Computed values

Mn2ZrTiO6 (space group R3) | DFT (PBEsol) | largest atomic spin magnetic moment: 4.243 μ_B
EuBa₆F₁₂Cl₂ (space group P6̄) | PBE+U | largest atomic spin magnetic moment: 6.740 μ_B